DFT results

V4CrMn [P4/mmm] (biaxial ε∥ = +2.4%, (100) plane) was studied in PET-OMat-S (machine-learned potential), where its energy relative to the unstrained structure equals 15.91 meV per atom and its mean biaxial stress (tension positive) equals 8.302 GPa.
Within PET-OMAD-S+D3(BJ) (machine-learned potential), Al2Se3 [Pna21] (under uniaxial strain of +0.8% in the [100] direction) is found to have an energy relative to the unstrained structure of 0.411 meV per atom and an axial stress under uniaxial loading (tensile positive) of 0.730 GPa.
Ge5Se7 [C2/m] (under uniaxial strain of +3% in the [100] direction) was studied in SevenNet-0 (machine-learned potential), where its energy relative to the unstrained structure equals 1.826 meV per atom and its axial stress under uniaxial loading (tensile positive) equals 0.611 GPa.
RhPt3 [Pm-3m] (biaxial ε∥ = -1.2%, (001) plane) was studied in PET-OMat-S (machine-learned potential), where its energy relative to the unstrained structure equals 2.880 meV per atom and its mean biaxial stress (tension positive) equals -2.714 GPa.
Cu2InAlO4 [P2/m] (+1% biaxial strain parallel to (100), zero out-of-plane strain) was studied in DFT-r2SCAN, where its energy relative to the unstrained structure equals 2.585 meV per atom and its mean biaxial stress (tension positive) equals 3.873 GPa.
CuV3O8 [C2/m] (+1% biaxial strain in the (010) plane) was studied in DFT-PBEsol (remark: doubtful), where its energy relative to the unstrained structure equals 0.569 meV per atom and its mean biaxial stress (tension positive) equals 0.735 GPa.
Nb2MoO8 [Cmm2] (under uniaxial strain of -3.6% in the [010] direction) was studied in DFT-PBEsol, where its energy relative to the unstrained structure equals 16.05 meV per atom and its axial stress under uniaxial loading (tensile positive) equals -9.886 GPa.
Mg2NiAl [P63/mmc] (-1.5% uniaxial strain along [1-100]) was studied in PET-OMat-S (machine-learned potential), where its energy relative to the unstrained structure equals 1.237 meV per atom and its axial stress under uniaxial loading (tensile positive) equals -1.613 GPa.